The (100) surface of YInSe3 in P21/m (13.9 Å film) was studied in DFT-LDA, where its E$_{vac}$ − E$_{VBM}$ equals 5.8 eV.